{"compound": "La2PtPdP2", "space_group": "P-6m2", "system": "V_P^0 (next to 3 Pt), 24-atom simulation cell", "method": "SOGGA", "DOS within ~0.4 eV of E_F [states/eV per atom]": 0.447}
{"compound": "In2Al2PSb3", "space_group": "Cmm2", "method": "DFT-r2SCAN", "formation energy [eV atom⁻¹]": -0.27}
{"compound": "Ir8Pt", "space_group": "I4/mmm", "system": "(100) slab, 4.1 Å thick", "method": "SevenNet-l3i5 (machine-learned potential)", "E_surf [J m-2]": 2.65}
{"compound": "Pd2Au2Bi", "space_group": "P4/mbm", "system": "(100) slab, 14.5 Å thick", "method": "r2SCAN+SOC", "vacuum work function [eV]": 4.79}
{"compound": "Nb3VO10", "space_group": "Pm", "method": "r2SCAN+rVV10", "average volume per atom [Å3/atom]": 13.4}
{"compound": "BaIrO3", "space_group": "P63mc", "method": "TASK", "DOS within ~0.2 eV of E_F [states/eV per atom]": 0.510}
{"compound": "irarsite (IrAsS)", "space_group": "P213", "method": "PET-OMAD-S (machine-learned potential)", "formation energy [eV atom⁻¹]": -0.63}
{"compound": "Ti6N", "space_group": "C2/m", "system": "W_Ti, 1/24 substitution", "method": "SevenNet-0 (machine-learned potential)", "energy of substitution [eV]": 0.22}
{"compound": "Nb4W2C5", "space_group": "C2", "method": "HISS", "DOS within ~0.4 eV of E_F [states/eV per atom]": 0.310}
{"compound": "TiRhZn", "space_group": "P-3m1", "system": "Nb_Ti, 1/12 substitution", "method": "DFT-PBEsol", "energy of substitution [eV]": 0.98}
{"compound": "BaCaZn", "space_group": "P4/mmm", "method": "DFT-r2SCAN", "formation energy [eV atom⁻¹]": -0.12}
{"compound": "Cu2HgSiS3Se", "space_group": "Cm", "method": "DFT-r2SCAN", "electron effective mass m* [m0]": 0.15}
{"compound": "Mn2Fe2Co2GaAl", "space_group": "P-4m2", "system": "V_Co^0, 32-atom simulation cell", "method": "DFT-PBEsol", "remark": "doubtful", "average outward breathing displacement of the defect's nearest neighbours [Å]": -0.106, "maximum host-atom displacement [Å]": 0.137}
{"compound": "Mg4IrPtIn2", "space_group": "P-6m2", "system": "(11-20) slab, 11.5 Å thick", "method": "DFT-HSE06", "theoretical energy gap [eV]": 0.00}
{"compound": "CaCoNi2Ga4", "space_group": "R-3m", "system": "(11-20) surface, 6.0 Å film", "method": "DFT-r2SCAN", "vacuum work function [eV]": 4.23}
{"compound": "In3PAs2", "space_group": "Pm", "method": "DFT-PBEsol", "Debye temperature Θ_D from the average sound velocity [K]": 248.4}
{"compound": "NiAl2", "space_group": "I4/mmm", "system": "(100) slab, 8.0 Å thick", "method": "HSE03", "remark": "doubtful: it includes the strain energy of another functional's geometry", "E_surf [J m-2]": 1.63}
{"compound": "SbN2Te2", "space_group": "P-1", "system": "V_Sb^0, 35-atom simulation cell", "method": "r2SCAN+D3(BJ)", "DOS within ~0.4 eV of E_F [states/eV per atom]": 0.240}
{"compound": "BaGaGeH", "space_group": "P3m1", "system": "(11-20) slab, 4.3 Å thick", "method": "DFT-HSE06", "ionization potential [eV]": 3.76}
{"compound": "Sc4FeTe", "space_group": "C2/c", "system": "(001) slab, 5.1 Å thick", "method": "MACE-MPA-0 (machine-learned potential)", "E_surf [J m-2]": 1.01}
{"compound": "SnSi11", "space_group": "C222", "system": "F_i^0, 24-atom simulation cell", "method": "DFT-HSE06", "theoretical widest band gap in the vicinity of the Fermi level [eV]": 0.434, "theoretical gap between the highest occupied and lowest unoccupied levels [eV]": 0.000}
{"compound": "AlGa3Se4TeS", "space_group": "Pm", "method": "PET-OMat-S+D3(BJ) (machine-learned potential)", "bulk modulus [GPa]": 28}
{"compound": "ZrPbO4", "space_group": "I41/a", "method": "DFT-HSE06", "theoretical energy gap [eV]": 3.15}
{"compound": "AlOCl", "space_group": "Pca21", "measured": "AlOCl (orthorhombic): formation enthalpy = -793.3 kJ/mol, or -2.741 eV/atom (298 K)", "method": "MACE-MPA-0+D3(BJ) (machine-learned potential)", "formation energy [eV atom⁻¹]": -2.55}